Calculated properties

Fe2SSe in P4/nmm, +1.5% biaxial strain parallel to (001) by r²SCAN+rVV10 (remark: doubtful) => DOS within ~0.2 eV of E_F 0.593 states/eV per atom
LaZn2 in Imma by AM05 => DOS within ~0.2 eV of E_F 0.834 states/eV per atom
Si7C3 in R3m, +0.75% biaxial strain in the (0001) plane by BLYP => DOS within ~0.2 eV of E_F 0.135 states/eV per atom, average in-plane stress (tensile positive) 1.283 GPa
Fe4N in Pm-3m, +1% uniaxial deformation along [001], cell otherwise fixed by DFT (PBEsol) (remark: doubtful) => DOS within ~0.2 eV of E_F 1.268 states/eV per atom
NaLaHfNbO6 in F-43m by LAK => DOS within ~0.2 eV of E_F 0.272 states/eV per atom
PtCu2 in P-3m1, +0.5% biaxial strain parallel to (0001) by SCAN => DOS within ~0.2 eV of E_F 0.354 states/eV per atom, mean carrier speed at the Fermi energy 8.456 10⁵ m/s
Fe3Sn in P63/mmc, no spin by DFT (PBEsol) => DOS within ~0.2 eV of E_F 2.943 states/eV per atom
Ti3PtSi4 in Pm, -1% biaxial strain parallel to (001) by DFT (PBEsol) => DOS within ~0.2 eV of E_F 0.619 states/eV per atom, strain-induced change in total energy 1.939 meV atom⁻¹, average in-plane stress (tensile positive) -2.047 GPa
Bi2RuAlO6 in Fm-3m, at 8 GPa by DFT (PBE) => DOS within ~0.2 eV of E_F 0.440 states/eV per atom, spin polarization near the Fermi level -21.19 %
NbPtS2Se2 in C2/m, with the lattice vectors of TiPtS2Se2 by rev-vdW-DF2 => DOS within ~0.2 eV of E_F 0.596 states/eV per atom
MgLa2BiO6 in R-3, P = 12 GPa by r2SCAN meta-GGA => DOS within ~0.2 eV of E_F 0.427 states/eV per atom
In2AuSn in P3m1, with the lattice vectors of In2CuSn by DFT (PBE) => DOS within ~0.2 eV of E_F 0.415 states/eV per atom
Co6PtNi in P-6m2, [11-20] axis strained uniaxially by +2% by BLYP => DOS within ~0.2 eV of E_F 0.691 states/eV per atom, spin polarization near the Fermi level -52.92 %, maximum local spin moment 1.667 Bohr magnetons
CsCuVN2 in P-4m2 by r2SCAN meta-GGA => DOS within ~0.2 eV of E_F 0.322 states/eV per atom, spin polarization near the Fermi level 78.14 %
RhAl3 in R-3m by LAK => DOS within ~0.2 eV of E_F 0.431 states/eV per atom, mean carrier speed at the Fermi energy 6.261 10⁵ m/s
AlB3P4 in Imm2 by rev-vdW-DF2 (remark: doubtful) => DOS within ~0.2 eV of E_F 0.045 states/eV per atom
ScTaP2 in P-3m1, under biaxial strain of +3% in the (0001) plane, other dimensions fixed by DFT (PBE) => DOS within ~0.2 eV of E_F 0.340 states/eV per atom
NaCl-type InSe by DFT (PBE) => DOS within ~0.2 eV of E_F 0.520 states/eV per atom, mean carrier speed at the Fermi energy 8.070 10⁵ m/s
InAlTe3 in P63/mmc by DFT (PBE) (remark: doubtful) => DOS within ~0.2 eV of E_F 0.130 states/eV per atom
TiCu in R-3m by r²SCAN+rVV10 => DOS within ~0.2 eV of E_F 1.191 states/eV per atom
GePb3 in P2/m by optB88-vdW => DOS within ~0.2 eV of E_F 0.588 states/eV per atom
CaOsO2Te in P4/mmm by RPBE => DOS within ~0.2 eV of E_F 0.472 states/eV per atom, maximum local spin moment 0.000 Bohr magnetons
cubic perovskite SrCoO3 in Pm-3m by DFT (PBE) => DOS within ~0.2 eV of E_F 0.642 states/eV per atom, spin polarization near the Fermi level -74.81 %, maximum local spin moment 1.909 Bohr magnetons [expt.: ordered moment 2.5 μB (cubic perovskite, single crystal, for Co, high-pressure synthesis)]
alpha-Sn in Fd-3m by DFT (PBEsol) => DOS within ~0.2 eV of E_F 0.095 states/eV per atom
InTe3 in R3m by DFT (PBEsol) => DOS within ~0.2 eV of E_F 0.626 states/eV per atom
CdNiGe2O4 in Cm by rev-vdW-DF2 => DOS within ~0.2 eV of E_F 0.287 states/eV per atom, spin polarization near the Fermi level -14.63 %, maximum local spin moment 1.187 Bohr magnetons
α′-Ag3In in Pm-3m, +2% uniaxial strain along [001] by DFT (PBE) (remark: doubtful) => DOS within ~0.2 eV of E_F 0.308 states/eV per atom
rutile NbO2 in P42/mnm by DFT-LDA => DOS within ~0.2 eV of E_F 0.523 states/eV per atom
TaNbMo6 in P4/mmm by PW91 => DOS within ~0.2 eV of E_F 0.766 states/eV per atom
NbTaP2 in P-6m2 by optB88-vdW (remark: doubtful) => DOS within ~0.2 eV of E_F 0.181 states/eV per atom
ZrSnS2Se2 in Cm, +1.2% biaxial strain parallel to (100) by DFT (PBE) (remark: doubtful) => DOS within ~0.2 eV of E_F 0.159 states/eV per atom
In2GaSb3 in P-3m1 by vdW-DF-C09 => DOS within ~0.2 eV of E_F 0.584 states/eV per atom